C in Fd-3m, vacancy of C next to interstitial H, net spin 0 μB at charge +1 and 1 μB at charge 0; HISS (remark: may be a broken-symmetry spin state; this method missed its lab check); (+1/0) defect level above the top of the valence band: 0.50 eV; (+1/0) defect level below the bottom of the conduction band: 5.52 eV